{"formula": "WC on 2.6 nm HfO2 and 0.5 nm SiO2, oxygen plane with 2 C", "xc": "PBEsol interface line-up with HSE06 oxide band edges", "effective work function φ_eff [eV]": 4.47}
{"formula": "TiC on 1.8 nm HfO2 and 0.77 nm SiO2, oxygen plane with 1 N, contact plane with 4 Hf", "xc": "PBEsol interface lineup with HSE06 oxide band edges", "effective work function φ_eff [eV]": 3.83}